Computed values

gas-phase reaction Zn(NMe2)2 + H2S → Zn(NMe2)(SH) + HNMe2
functional: r2SCAN-D4//PBE0-D3(BJ)
remark: not checked against measurements; the reactants first form a complex; the barrier from the reactants' complex may be much higher
enthalpy of activation, ΔH‡, at T = 298 K for a single step, with separated reactants as the zero of enthalpy: -25.4 kJ mol⁻¹

reaction Rh(hfac)(CO)* → Rh(hfac)* + CO* on Rh(211), hfac: hexafluoroacetylacetonate
functional: harmonic transition-state theory on optB88-vdW//rev-vdW-DF2
remark: the same calculation in rev-vdW-DF2 missed its lab check on barriers
log10(kf/s⁻¹) at 200 °C: 11.6
log10(kf/s⁻¹) at 300 °C: 11.8
log10(kf/s⁻¹) at 400 °C: 12.0
300 °C reverse rate constant per site at unit coverages, log10(k/s⁻¹): 11.5

interstitial sulfur embedded within a suspended 2H-phase WS2 monolayer subjected to 4% equibiaxial tension
functional: HSE06 hybrid DFT
remark: the same atoms are lower as another defect; an unsure charge correction; such values missed their lab check
(0/2-) CTL above the VBM: 1.86 eV
(0/2-) CTL below the CBM: -0.48 eV
vacuum-aligned ε(0/-2): -4.03 eV

cubic perovskite BaNbO3 [#221], r2SCAN-relaxed structure
functional: r2SCAN + spin-orbit coupling + Boltzmann transport with a constant mean free path
remark: the same calculation in r2SCAN missed its lab check
apparent carrier concentration from the magnitude of the mean Hall coefficient at 295 K: 1.93 ×10²² cm⁻³
μH/λ at 295 K (mean free path λ in nm): 2.10 cm2/V·s